| crystal | case | method | remark | mean bond length ⟨r⟩ of the stretching bonds [Å] |
|---|---|---|---|---|
| α-cristobalite SiO2(101) with 4.9 single silanols per nm² | band of the O-H stretch of OH bonded to Hf (the 2nd highest in wavenumber of 3 such; one mode per cell) at the reacting site after the step O-HfCl(OH)2* + H2O → O-Hf(OH)3* + HCl (earlier: HfCl4 binds at O-H and loses Cl as HCl, then H2O replaces the grafted group's Cl with OH, releasing HCl (twice)), 1.6 nm² cell | rev-vdW-DF2 | the product may have lower forms | 0.969 |